Simulation summary

ScPS$_{4}$ (space group P-1), conduction electrons by r2SCAN with spin–orbit coupling => S (600 K, doping 1e+18 cm⁻³) -662 μV K⁻¹, S (600 K, doping 1e+19 cm⁻³) -464 μV K⁻¹, S (600 K, doping 1e+20 cm⁻³) -268 μV K⁻¹, S (600 K, doping 1e+21 cm⁻³) -90 μV K⁻¹
Ca$_{3}$RhO$_{6}$ (space group R-3) by DFT-r2SCAN => F$_{vib}$(50 K) 62 meV atom⁻¹, F$_{vib}$(100 K) 61 meV atom⁻¹, F$_{vib}$(200 K) 53 meV atom⁻¹, F$_{vib}$(298 K) 37 meV atom⁻¹, F$_{vib}$(600 K) -49 meV atom⁻¹, F$_{vib}$(1000 K) -220 meV atom⁻¹